Simulation summary

At the DFT-HSE06 level, CsNaZnS₂(100) in C2/c, No. 15 (10.0 Å film) shows a surface energy of 0.48 J/m^2.

At the DFT-r2SCAN level, RbFeO₆I(112̄0) in P312, No. 149 (7.5 Å film) shows a surface energy of 0.68 J/m^2.